With LAK on r2SCAN geometries, we obtain for an O atom (bonded to 1 In, 1 Ga and 2 Zn; 3.40 Å from the defect) at interstitial H (charge -1; as a hydroxyl; nearest metals Zn at 2.5 Å, In at 2.7 Å, Zn at 2.7 Å, Ga at 3.0 Å and Zn at 3.2 Å) in low-density amorphous InGaZnO4 (5.24 g/cm³) (remark: such values missed their lab check; a learned potential made the glass; metals trap two of the electrons, and in HSE06 such forms are almost never as stable as charge +1; includes a lasting rearrangement of the glass) an oxygen-17 quadrupolar coupling C_Q of 1.90 MHz.